Simulation summary

crystal; system; theory; remark; result
β-Si3N4(0001) slab terminated by 6.0 NH2 and 6.0 NH per square nanometer of surface; "C atom (in a molecule with no bond to the surface; bonded to 3 H and O) of intact adsorbed Hf(MeCp)2Me(OMe), at a coverage of 0.67/nm²"; r²SCAN on r²SCAN+rVV10 geometries; -; "C Bader charge (ground state) 0.58 e; C Bader charge (core-hole state, incl. hole charge) -0.52 e; increase in the adsorbate's Bader electron population with the core hole (an overestimate of the charge transfer) 0.06"
amorphous SiO2 with 4.1 OH per nm²; "C atom (bonded to 3 H and C; one of 4 alike) of intact adsorbed Hf(OEt)4, coverage 0.34 per nm²"; r²SCAN on r²SCAN+rVV10 geometries; "one small patch, and a learned potential made the glass; the surface is metastable, as it has a lower form; at best metastable, as a reacted form is lower"; "C Bader charge (ground state) 0.06 e; C Bader charge (core-hole state, incl. hole charge) -1.10 e; increase in the adsorbate's Bader electron population with the core hole (an overestimate of the charge transfer) 0.05; highest minus lowest initial-state C 1s core-level shift (CLS) among like atoms 0.19 eV"
bare Cu(111) slab; "C atom (bonded to H, 2 C and Zr; one of 5 alike) of intact adsorbed ZrCp(NMe2)3, at a coverage of 0.67/nm²"; r²SCAN on r²SCAN+rVV10 geometries; -; "C Bader charge (ground state) -0.08 e; highest minus lowest initial-state C 1s core-level shift (CLS) among like atoms 0.07 eV"
O(2×1)/W(110) with threefold-hollow adsorption at θ_O = 0.5; "C atom (in C2H6N; bonded to 3 H and N; one of 2 alike) of the adsorbed product of the step SiMe3(NMe2) → SiMe3* + NMe2*, at a coverage of 0.88/nm²"; r²SCAN on r²SCAN+rVV10 geometries; the product may have lower forms; "C Bader charge (ground state) 0.36 e; C Bader charge (core-hole state, incl. hole charge) -0.76 e; increase in the adsorbate's Bader electron population with the core hole (an overestimate of the charge transfer) 0.44; highest minus lowest initial-state C 1s core-level shift (CLS) among like atoms 0.30 eV"
uncovered (100) face of Si0.5Ge0.5, reconstructed into asymmetric dimers with primitive (2×2) periodicity; "C atom (in C8H13Pt; bonded to 3 H and Pt; C-Pt 2.06 Å) of reacted Pt(MeCp)Me3 (split into C8H13Pt (on Ge and Si) and CH3 (on Si)), at a coverage of 0.82/nm²"; r²SCAN on r²SCAN+rVV10 geometries; "one random arrangement of the alloy; other products may be lower"; "C Bader charge (ground state) -0.19 e; C Bader charge (core-hole state, incl. hole charge) -1.08 e; increase in the adsorbate's Bader electron population with the core hole (an overestimate of the charge transfer) 0.29"
bare bixbyite In2O3(111); "C atom (bonded to 3 H and N; 4.9 Å above the adsorbate-free surface's top heavy atom; one of 2 alike) of intact adsorbed Hf(NEtMe)4, coverage 0.56 per nm²"; r²SCAN on r²SCAN+rVV10 geometries; -; "C Bader charge (ground state) 0.37 e; C Bader charge (core-hole state, incl. hole charge) -0.74 e; increase in the adsorbate's Bader electron population with the core hole (an overestimate of the charge transfer) 0.16; highest minus lowest initial-state C 1s core-level shift (CLS) among like atoms 0.26 eV"
bare Pt(111) slab; "C atom (in C6H14NSi; bonded to H, N and 2 C; one of 2 alike) of reacted SiH3(NiPr2) (split into C6H14NSi (on Pt) and 3 × H (on Pt)), at a coverage of 0.94/nm²"; r²SCAN on r²SCAN+rVV10 geometries; "other products may be lower; a charge-transfer final state, so the main line may lie higher"; "C Bader charge (core-hole state, incl. hole charge) -0.72 e; increase in the adsorbate's Bader electron population with the core hole (an overestimate of the charge transfer) 0.46"
clean GaN(10-10); "C atom (bonded to 3 F and C; one of 2 alike) of intact adsorbed hexafluoroacetylacetone (enol), at a coverage of 1.01/nm²"; r²SCAN on r²SCAN+rVV10 geometries; "at best metastable, as a reacted form is lower; less sure, as electrons probably drifted into a level that the hole pulls down"; "C Bader charge (core-hole state, incl. hole charge) 0.90 e; increase in the adsorbate's Bader electron population with the core hole (an overestimate of the charge transfer) 0.25"
clean, distorted cubic TaN(100) surface; C atom (bonded to 3 H and Al, and to Ta of the surface) of intact adsorbed AlMe2(OiPr), at a coverage of 0.65/nm²; r²SCAN on r²SCAN+rVV10 geometries; "the thin slab distorts; the surface is metastable, as it has a lower form"; "C Bader charge (ground state) -0.64 e; C Bader charge (core-hole state, incl. hole charge) -1.42 e; increase in the adsorbate's Bader electron population with the core hole (an overestimate of the charge transfer) 0.36"
bare Ir(111) slab; "C atom (in C7H9; bonded to H and 2 C, and to Ir of the surface; C-C 1.44 to 1.48 Å, C-surface Ir 2.19 Å; one of 3 alike) of the adsorbed product of the step Ru(EtCp)2 → Ru(EtCp)* + EtCp*, at a coverage of 0.98/nm²"; r²SCAN on r²SCAN+rVV10 geometries; the product may have lower forms; "C Bader charge (ground state) -0.10 e; C Bader charge (core-hole state, incl. hole charge) -1.15 e; increase in the adsorbate's Bader electron population with the core hole (an overestimate of the charge transfer) 0.91; highest minus lowest initial-state C 1s core-level shift (CLS) among like atoms 0.06 eV"
clean TiN(100); C atom (bonded to 2 H, C and Si) of intact adsorbed Si(nPr)(OMe)3, at a coverage of 0.56/nm²; r²SCAN on r²SCAN+rVV10 geometries; -; C Bader charge (ground state) -0.62 e
clean amorphous InGaZnO4; "C atom (in C2H6N; bonded to 3 H and N; C-N 1.45 Å; one of 2 alike) of the adsorbed product of the step Hf(NMe2)3* → Hf(NMe2)2* + NMe2* (earlier: Hf(NMe2)4 dissociates at its bond to NMe2), at a coverage of 0.86/nm²"; r²SCAN on r²SCAN+rVV10 geometries; "one small patch, and a learned potential made the glass; the product may have lower forms"; "C Bader charge (ground state) 0.31 e; C Bader charge (core-hole state, incl. hole charge) -0.77 e; increase in the adsorbate's Bader electron population with the core hole (an overestimate of the charge transfer) 0.18; highest minus lowest initial-state C 1s core-level shift (CLS) among like atoms 0.14 eV"
clean MgO(100); C atom (bonded to O and Mo, and to O of the surface) of intact adsorbed Mo(CO)6, at a coverage of 0.71/nm²; r²SCAN on r²SCAN+rVV10 geometries; "a bond of the surface opens; less sure, as electrons probably drifted into a level that the hole pulls down"; "C Bader charge (core-hole state, incl. hole charge) 0.31 e; increase in the adsorbate's Bader electron population with the core hole (an overestimate of the charge transfer) 0.83"
pristine monoclinic ZrO2(-111); "C atom (in C12H29N3Ta; bonded to 2 H, N and C; one of 4 alike) of reacted Ta(NtBu)(NEt2)3 (split into C12H29N3Ta (on O and Zr) and C4H10N (on Zr)), at a coverage of 0.56/nm²"; r²SCAN on r²SCAN+rVV10 geometries; other products may be lower; "C Bader charge (ground state) 0.37 e; C Bader charge (core-hole state, incl. hole charge) -0.74 e; increase in the adsorbate's Bader electron population with the core hole (an overestimate of the charge transfer) 0.16; highest minus lowest initial-state C 1s core-level shift (CLS) among like atoms 0.18 eV"